{"compound": "Al4 As1 P3", "space_group": "R3m", "system": "S(P) (site 2 of 3), 1 in 12", "method": "DFT-PBE", "ΔE_sub [eV]": 0.35}